wurtzite ZnO doped with 25% Cd on the cation sites, (0001) film, +2% epitaxial strain, one Zn₃₆Cd₁₂O₄₈ SQS supercell, single-domain state by DFT (PBEsol) (remark: not checked against measurements; the gap is narrow, which makes responses unsure) → stiffness tensor element c11 176 GPa, stiffness tensor element c12 108 GPa, stiffness tensor element c13 98 GPa, stiffness tensor element c33 147 GPa, stiffness tensor element c44 34 GPa
polar orthorhombic (Pca21) ZrO₂ with Ba on 3.12% of the cation sites and compensating vacancies on 1.56% of the O sites, (001)-oriented film, ε = 0% (biaxial), one Zr₃₁BaO₆₃ special quasirandom structure, monodomain, x1 along the long cell axis, x3 along P referenced to fluorite by DFT (r2SCAN) (remark: not checked against measurements) → stiffness tensor element c11 333 GPa, stiffness tensor element c22 350 GPa, stiffness tensor element c33 356 GPa, stiffness tensor element c23 116 GPa, stiffness tensor element c13 97 GPa, stiffness tensor element c12 123 GPa
AlN (wurtzite), Be content 8.33% and Si content 8.33% of cation sites, 0 GPa, Al₄₀Be₄Si₄N₄₈ quasirandom supercell, single configuration, one polar domain by DFT (r2SCAN) (remark: not checked against measurements) → stiffness tensor element c11 410 GPa, stiffness tensor element c12 136 GPa, stiffness tensor element c13 104 GPa, stiffness tensor element c33 377 GPa, stiffness tensor element c44 125 GPa
GaN (wurtzite), Mg content 25% and Ta content 12.5% of cation sites, 0 GPa, Ga₃₀Mg₁₂Ta₆N₄₈ quasirandom supercell, single configuration, one polar domain by DFT (r2SCAN) (remark: not checked against measurements) → stiffness tensor element c11 282 GPa, stiffness tensor element c12 119 GPa, stiffness tensor element c13 98 GPa, stiffness tensor element c33 260 GPa, stiffness tensor element c44 77 GPa
GaN in the wurtzite structure, single-domain (0001) epitaxial film, +2% in-plane biaxial strain by DFT (LDA) (remark: not checked against measurements) → stiffness tensor element c11 331 GPa, stiffness tensor element c12 107 GPa, stiffness tensor element c13 91 GPa, stiffness tensor element c33 367 GPa, stiffness tensor element c44 99 GPa
polar orthorhombic (Pca21) Hf0.5Zr0.5O2 with Sn on 6.25% of the cation sites and uncompensated vacancies on 3.12% of the O sites, stress-free, one quasi-random Hf15Zr15Sn2O62 cell, single domain, axis 1 the long one and 3 along the polarization as counted from fluorite by DFT (LDA) (remark: not checked against measurements) → stiffness tensor element c11 367 GPa, stiffness tensor element c22 352 GPa, stiffness tensor element c33 350 GPa, stiffness tensor element c23 119 GPa, stiffness tensor element c13 111 GPa, stiffness tensor element c12 137 GPa
AlN (wurtzite), Mg content 25% and Hf content 25% of cation sites, 0 GPa, Al₂₄Mg₁₂Hf₁₂N₄₈ quasirandom supercell, single configuration, one polar domain by DFT (PBEsol) (remark: not checked against measurements) → stiffness tensor element c11 260 GPa, stiffness tensor element c12 136 GPa, stiffness tensor element c13 126 GPa, stiffness tensor element c33 134 GPa, stiffness tensor element c44 93 GPa
polar orthorhombic (Pca21) ZrO₂ with Dy on 12.5% of the cation sites and compensating vacancies on 3.12% of the O sites, unstressed, one Zr₂₈Dy₄O₆₂ special quasi-random structure, single-domain, long axis labelled 1, positive 3 along the polarization relative to the fluorite parent phase by DFT (r2SCAN) (remark: not checked against measurements; a more distorted form of the stress-free polar phase is lower) → stiffness tensor element c11 327 GPa, stiffness tensor element c22 359 GPa, stiffness tensor element c33 372 GPa, stiffness tensor element c23 130 GPa, stiffness tensor element c13 111 GPa, stiffness tensor element c12 135 GPa